First-principles data

Within DFT-HSE06, AlYN2 (space group I-42d, tetragonal) is found to have a calculated smallest direct gap of 4.139 eV.